DFT results

| compound | case | observed | functional | work function [eV] |
|---|---|---|---|---|
| WC-type niobium mononitride(11-20) | slab thickness = 13.3 Å | NbN (phase not stated): work function = 3.92 eV | AM05 | 4.09 |
| elemental silver(1 1 1) | slab thickness = 7.0 Å | work function = 4.5 eV (single crystal, (111) face, 298 K, UPS secondary electron cutoff) | GGA-PBEsol | 4.54 |